- Ga3PtSr (No. 63), (100) surface, 12.6 Å film: HSEsol (remark: doubtful: it includes the strain energy of another functional's geometry) γ_surf 1.3 J m-2
- Mg2Au3Bi (P4/mmm), (101) surface, 9.5 Å film: hybrid DFT (HSE06) (remark: doubtful: it includes the strain energy of another functional's geometry) γ_surf 0.9 J m-2
- In3AlSb4 (C2/m), (100) surface, 7.0 Å film: SevenNet-l3i5 (machine-learned potential) γ_surf 0.4 J m-2
- VNaCs2O4 (No. 11), (010) surface, 12.3 Å film: DFT (PBEsol) γ_surf 0.3 J m-2
- Sc2KRbAs2O (No. 107), (100) surface, 8.7 Å film: DFT (PBEsol) γ_surf 0.8 J m-2
- LiPoO2Br (No. 11), (010) surface, 8.2 Å film: DFT (r2SCAN) γ_surf 0.4 J m-2
- AlZr3N (No. 63), (110) surface, 12.8 Å film: hybrid DFT (HSE06) (remark: doubtful: it includes the strain energy of another functional's geometry) γ_surf 2.2 J m-2
- CuAgO2 (No. 14), (010) surface, 6.5 Å film: DFT (PBEsol) γ_surf 1.2 J m-2
- SrLi2Se2 (No. 164), (11-20) surface, 6.4 Å film: MACE-MPA-0 (machine-learned potential) γ_surf 0.6 J m-2
- RhW (No. 123), (101) surface, 6.7 Å film: PET-OMAD-S (machine-learned potential) γ_surf 2.7 J m-2
- V3Mo3Sb2 (R32), (10-10) surface, 8.1 Å film: hybrid DFT (HSE06) (remark: doubtful: it includes the strain energy of another functional's geometry) γ_surf 2.1 J m-2
- CrZrB (No. 129), (001) surface, 20.1 Å film: rev-vdW-DF2 (remark: doubtful: it includes the strain energy of another functional's geometry) γ_surf 2.0 J m-2
- lead dioxide (No. 62), (100) surface, 8.1 Å film: DFT (r2SCAN) γ_surf 0.6 J m-2
- TiNb2Mo3 (Amm2), (010) surface, 6.8 Å film: PET-MAD-S 1.6 (machine-learned potential) γ_surf 2.6 J m-2
- SnSr2O2S2 (No. 12), (010) surface, 7.6 Å film: MACE-MPA-0 (machine-learned potential) γ_surf 0.6 J m-2
- In2Au3Pd6Sb (No. 71), (001) surface, 19.3 Å film: DFT (LDA) (remark: doubtful: it includes the strain energy of another functional's geometry) γ_surf 1.6 J m-2
- Pd4Te (No. 114), (001) surface, 14.4 Å film: hybrid DFT (HSE06) (remark: doubtful: it includes the strain energy of another functional's geometry) γ_surf 1.2 J m-2
- GaPdO2 (No. 166), (11-20) surface, 13.2 Å film: DFT (PBEsol) γ_surf 1.3 J m-2
- TaRuO4 (I41md), (110) surface, 9.6 Å film: DFT (LDA) (remark: doubtful: it includes the strain energy of another functional's geometry) γ_surf 1.8 J m-2
- ordered GaP0.4Sb0.6 (No. 160), (11-20) surface, 4.1 Å film: DFT (r2SCAN) γ_surf 0.4 J m-2
- Y6Bi5Te (C2/m), (010) surface, 19.8 Å film: DFT (LDA) (remark: doubtful: it includes the strain energy of another functional's geometry) γ_surf 1.2 J m-2
- BaMoSbO6 (P312), (11-20) surface, 5.4 Å film: hybrid DFT (HSE06) (remark: doubtful: it includes the strain energy of another functional's geometry) γ_surf 0.5 J m-2
- La2Mg (No. 63), (001) surface, 5.7 Å film: SCAN+rVV10 (remark: doubtful: it includes the strain energy of another functional's geometry) γ_surf 0.8 J m-2
- RhCo (I41/amd), (110) surface, 10.2 Å film: PET-OMat-S (machine-learned potential) γ_surf 2.3 J m-2